Calculated properties

[r2SCAN+rVV10] Ba-doped polar orthorhombic ZrO₂ (Pca2₁) with Ba on 9.38% of cation sites and charge-compensating vacancies on 4.69% of O sites, stress-free, one quasi-random Zr29Ba3O61 cell (remark: the polar phase is strongly distorted): effective number of nearest neighbors of Ba = 7.0, average bond length lav of Ba = 2.586 angstrom, effective number of nearest neighbors of Zr = 6.3, average bond length lav of Zr = 2.138 angstrom, effective number of nearest neighbors of O = 3.2, average bond length lav of O = 2.143 angstrom
[r2SCAN+rVV10] SrTiO₃–BaTiO₃ perovskite superlattice with (111) orientation, 1 and 1 cation planes in turn, stress-free, space group R3m (remark: not checked against measurements): effective number of neighbours coordinating barium = 11.9, maximum atomic displacement of Ba relative to its ideal position = 0.07 angstrom, mean distance between titanium and its coordinating neighbours = 1.956 angstrom, length of the shortest bond to any titanium atom = 1.894 angstrom, effective number of neighbours coordinating titanium = 5.6, maximum atomic displacement of Ti relative to its ideal position = 0.13 angstrom
[r2SCAN+rVV10] Ba-doped polar orthorhombic Hf₀.₇₅Zr₀.₂₅O₂ (Pca2₁) with Ba on 3.12% of cation sites and charge-compensating vacancies on 1.56% of O sites, stress-free, one quasi-random Hf23Zr8BaO63 cell: effective number of nearest neighbors of Ba = 7.0, average bond length lav of Ba = 2.593 angstrom, effective number of nearest neighbors of Hf = 6.7, average bond length lav of Hf = 2.131 angstrom, effective number of nearest neighbors of Zr = 6.5, average bond length lav of Zr = 2.137 angstrom
[r2SCAN+rVV10] non-polar orthorhombic (Pbcn) HfO2 with Ba on 3.12% of the cation sites and compensating vacancies on 1.56% of the O sites, clamped to the polar phase's (001) plane at -1% biaxial strain, in its own lowest orientation, one quasi-random Hf31BaO63 cell: effective number of nearest neighbors of Ba = 6.1, average bond length lav of Ba = 2.586 angstrom, effective number of nearest neighbors of Hf = 5.7, average bond length lav of Hf = 2.080 angstrom, effective number of nearest neighbors of O = 2.8, average bond length lav of O = 2.081 angstrom
[r2SCAN+rVV10] a (001) superlattice of perovskite SrTiO3 and BaZrO3, 2 and 2 cation planes in turn, stress-free, space group Pc (remark: not checked against measurements): effective number of neighbours coordinating barium = 11.0, maximum atomic displacement of Ba relative to its ideal position = 0.24 angstrom, mean distance between titanium and its coordinating neighbours = 1.914 angstrom, length of the shortest bond to any titanium atom = 1.845 angstrom, effective number of neighbours coordinating titanium = 4.7, maximum atomic displacement of Ti relative to its ideal position = 0.27 angstrom